Computed values

Q: What does HSE06 give for substitutional Fe on the Al site in w-AlN (charge +1, spin 2, about C3v symmetry, nucleus: N with 3 Al at 1.90 to 1.94 Å and 1 Fe at 1.91 Å, 1.91 Å from the atom with the most spin, mean of 3 alike)?
A: The p-projected spin magnetization within the atom's PAW sphere is 0.083 electrons.

Q: What does rev-vdW-DF2 give for CH₃CH₂O adsorbed on the (111) face of rhodium with an existing adlayer of 1.9 acac/nm² (1.57 nm² cell, acac: acetylacetonate) (remark: this method missed its lab check on clean surfaces)?
A: The formation energy w.r.t. CH₄(g) + H₂O(g) + H₂(g) is 1.32 eV.

Task: estimate the PBEsol result for a random distribution of Ni on the Cu sublattice of tetragonal Al2 Cu1 (space group I4/mcm, no. 140) (6.2 per 100 lattice sites, or 19% of the Cu sites).
Answer: root mean square deviation (RMSD) of atomic positions from the lattice sites 0.04 angstrom and maximum principal strain relative to the perfect crystal at equal volume, in any cell, ±2 percentage points 0.6 %

Q: What does HISS give for amorphous indium zinc oxide (In:Zn = 2:1 in atomic ratio) with interstitial chlorine (at a site where it rests at charge -1 as a chloride ion, with Cl bonded to Zn at 2.40 Å, In at 2.62 Å, In at 2.68 Å, Fermi level at the conduction band minimum, against ½Cl2) (remark: a learned potential made the glass; not checked against measurements; one site in one model; includes a lasting rearrangement of the glass)?
A: The E^f (q = -1) is -0.93 eV.

Q: What does rev-vdW-DF2 give for atomic S on the W(110) surface (1.8 S atoms/nm², most stable site)?
A: The S height above the topmost atoms of the clean surface is 1.75 angstrom, the nearest-neighbor S–W distance is 2.43 angstrom and the q_Bader(S) is -0.81 e.

Q: What does r2SCAN ΔSCF on r2SCAN+rVV10 geometries give for an N atom (bonded to O and Co) of intact adsorbed Co(CO)3(NO) on clean Ir(111) (coverage 0.98 per nm²) (remark: its lab check passed, but had no case like this; at best metastable, as a reacted form is lower)?
A: The EB(N 1s) (EF = 0, calibrated to one experimental line) is 400.42 eV.

Q: What does harmonic transition-state theory on r2SCAN+rVV10//rev-vdW-DF2 give for the reaction Ru(chd)(CO)3* → Ru(CO)3* + chd* on Ru(10-15) precovered with 5.9 O per nm² (1.69 nm² cell, chd: 1,3-cyclohexadiene) (remark: the same calculation in rev-vdW-DF2 missed its lab check on clean surfaces' barriers; the barrier may be far too high, as the path may not begin at the reactant's lowest pose; the layer rearranges into a higher form than its reference, and a lower one may exist; the search may have missed a lower arrangement of the layer; DFT didn't follow the whole path; may be too fast, as any rise to the separated fragments isn't counted)?
A: The base-10 logarithm of the reaction probability per incident gas molecule at 300 °C, if not blocked by the layer is 0.0.

Task: estimate the PBEsol result for the band of the Mg-O stretch of OH2 bonded to Mg (one mode per cell) at the reacting site before the step Mg-O-H* + HfCl4 → Mg-O-HfCl3* + HCl (earlier: MgCp2 binds at O-H and loses Cp as CpH, then H2O replaces the grafted group's Cp with OH, releasing CpH) on α-cristobalite SiO2(101) with 4.9 single silanols per nm² (1.6 nm² cell) (remark: other bonds also changed, which the equation doesn't show).
Answer: average length of the bonds undergoing the stretching vibration 1.995 angstrom

Q: What does rev-vdW-DF2 give for an ordered monolayer of the aminosilane C22H49NSi (O-H* + R-SiMe2(NMe2) → O-SiMe2R* + HNMe2, R = octadecyl) on Si(111), with one OH on each top Si atom (3.13 molecules per nm², 2 per cell) (remark: this kind of calculation missed its lab check; such changes were mostly too negative)?
A: The vacuum level shift ΔE_vac on coating, excluding band bending is -0.30 eV.

Q: What does r2SCAN+rVV10 with HSE06 band edges give for Si on Cd's site in Mg3CdTe4 (space group P-43m) (an ordered alloy, in the growth that favours it most, with chemical potentials relative to the elements of 0 eV for Si and -0.87 eV for Cd) (remark: not checked against measurements)?
A: The defect formation energy ΔHD,q (q = +2, EF = EV) is -0.80 eV, the defect formation energy ΔHD,q (q = +1, EF = EV) is 0.32 eV, the defect formation energy ΔHD,q (q = 0, EF = EV) is 1.80 eV, the defect formation energy ΔHD,q (q = -1, EF = EV) is 4.48 eV, the defect formation energy ΔHD,q (q = -2, EF = EV) is 7.74 eV and the midgap formation energy is 1.70 eV.

Q: What does LAK on r2SCAN geometries give for a Zn atom (bonded to 4 O; 3.28 Å from the defect) at an O vacancy holding two H (charge +2; as one H on metal and a hydroxyl; the missing O was bonded to 1 Ga and 3 Zn; nearest metals Ga at 1.7 Å, Zn at 2.3 Å, Zn at 2.8 Å, Zn at 3.0 Å and Zn at 3.4 Å) in amorphous gallium zinc oxide with an atomic Ga:Zn ratio of 1:2 (remark: such values missed their lab check; a learned potential made the glass)?
A: The QCC C_Q for Zn-67 is 21.0 MHz.

Task: estimate the DD-r2SCAN result for substitutional Y on the La site complexed with substitutional Hf on the La site in hexagonal La₂O₃ (in its lowest form at each charge) (remark: not checked against measurements).
Answer: defect relaxation volume for q = 0 -5.9 Å^3

Q: What does HSE06 give for N on O's site next to interstitial F in monoclinic ZrO2 (space group P21/c) (charge -1, spin 1/2, on the O site with 3 Zr at a mean 2.09 Å, about C1 symmetry, nucleus: Zr with 7 O at 2.05 to 2.29 Å, 4.4 Å from the atom with the most spin) (remark: this charge is never the stable one; the isotropic part is numerically unsure by about 3 MHz; the isotropic part lacks core polarization)?
A: The A(⁹¹Zr) principal value (smallest in magnitude) is -3.92 MHz, the intermediate-magnitude principal value of the ⁹¹Zr hyperfine tensor is -4.02 MHz and the A(⁹¹Zr) principal value (largest in magnitude) is -7.58 MHz.

Q: What does HISS give for a Si dangling bond (backed by two Si and one Ge) with added H near the interface of nitrided SiO2 on Si0.75Ge0.25(110) strained to Si (1.0 Å into the Si0.75Ge0.25 from interface 2) (remark: one site in one model; a lower structure may be missing; the same calculation in HSE06 missed its lab check)?
A: The ΔE(passivation) with H₂ molecules as the source or sink of atoms, for εF at midgap in Si₀.₇₅Ge₀.₂₅ (negative values exothermic) is -1.23 eV.

Task: estimate the PBEsol on HSE06 geometries result for substitutional N on the O site complexed with substitutional In on the Hf site in monoclinic HfO₂ (space group P2₁/c, no. 14) (charge +3, spin 1/2, on the O site with 3 Hf at a mean 2.08 Å, about C1 symmetry, nucleus: Hf with 7 O at 2.03 to 2.31 Å, 3.1 Å from the atom with the most spin) (remark: the isotropic part lacks core polarization).
Answer: isotropic hyperfine coupling constant of ¹⁷⁷Hf 26.3 MHz and ¹⁷⁷Hf anisotropic hyperfine parameter b (A∥ = a + 2b) 2.38 MHz

Task: estimate the r2SCAN on HSE06 geometries result for a Ga monovacancy complexed with substitutional S on the N site in α-GaN (charge -1, spin 1/2, about C1 symmetry, nucleus: S with 3 Ga at 2.24 to 2.27 Å, part of the defect, 3.08 Å from the atom with the most spin) (remark: the isotropic part lacks core polarization).
Answer: ³³S hfcc a_iso 13.4 MHz and b(³³S) [A∥ = a + 2b] 2.43 MHz